When CaNiCuP2 [I-4m2] is calculated with r2SCAN, the principal EFG component Vzz at the Ca site is -0.46 ×10²¹ V/m², the EFG asymmetry (Ca) is 0.00, the Ca quadrupolar coupling constant CQ (absolute value) is 0.451 MHz, the maximum calcium nuclear quadrupole resonance (NQR) frequency is 0.097 MHz, the principal EFG component Vzz at the Ni site is 1.03 ×10²¹ V/m² and the EFG asymmetry (Ni) is 0.00.
When NaCo2F6 [C2/m] is calculated with r²SCAN+U, the principal EFG component Vzz at the Na site is 0.24 ×10²¹ V/m², the EFG asymmetry (Na) is 0.59, the Na quadrupolar coupling constant CQ (absolute value) is 0.596 MHz, the maximum sodium nuclear quadrupole resonance (NQR) frequency is 0.315 MHz, the principal EFG component Vzz at the Co site is 10.8 ×10²¹ V/m² and the EFG asymmetry (Co) is 0.80.